Calculated properties

Calculations on cyclo[CH₂CH₂CH₂CH₂CH]* → cyclo[CH₂CH₂CH₂CHCH]* + H* on Ni/Si-terminated NiSi(111) with rev-vdW-DF2 (remark: this method missed its lab check) yield an activation barrier relative to the adsorbed reactant of 1.30 eV.
Calculations on W at an interstitial site in monoclinic zirconia (space group No. 14) with hybrid DFT (HSE06) yield a shortest W–O bond length, q = 0 of 2.09 Å.
With r2SCAN+rVV10, we obtain for the 180° DW on (112̄0) in wurtzite-type ZnO (armchair IDB, ε_11 = ε_22 = +4% (3 = polar axis)) an average zinc bond length within a domain of 1.996 Å, a mean bond distance around Zn atoms at the domain wall of 1.998 Å and a mean zinc bond length at the transition state of the moving domain wall of 2.011 Å.
Calculations on a C–Al defect pair (C(Si)–Al(Si)) in c-silicon (charge -1, C3v symmetry, atom: the defect's C, with 3 Si and 1 Al as neighbours) with DFT (r2SCAN) yield a largest wavenumber from the one-atom partial Hessian (rest of the lattice frozen) of 585 cm⁻¹, a ν̃_E (intermediate-stiffness axis, all other atoms fixed) of 580 cm⁻¹ and a single-atom vibrational frequency in the softest direction with all other atoms frozen of 543 cm⁻¹.